Ba3P2O8(0001) grown on Ba3As2O8(0001) by r²SCAN+rVV10 -> W_sep 1.24 J/m^2, minimum interfacial distance 2.82 Å, interfacial dipole energy -0.0707 eV
PbI2(0001) [4H polytype] grown on Nd2O2Te(103) by r²SCAN+rVV10 -> W_sep 0.303 J/m^2, minimum interfacial distance 3.36 Å, interfacial dipole energy -0.200 eV
Co(0001) on Y2Si2O7(110) (thortveitite structure) by r²SCAN+rVV10 (remark: this method failed a lab check: a work of adhesion's change between two substrates) -> W_sep 1.10 J/m^2, adhesion energy W_ad (capped at twice the metal's surface energy) 1.10 J/m^2, Young contact angle θ_Y 125 °
WS2(0001) grown on WSe2(0001) by r²SCAN+rVV10 -> W_sep 0.381 J/m^2, minimum interfacial distance 3.62 Å, interfacial dipole energy 0.135 eV